Computed values

GaAl2P2As (P3m1), at 0.5 GPa / DFT (r2SCAN) (remark: without LO-TO splitting) / highest optical phonon frequency at Γ 444 cm-1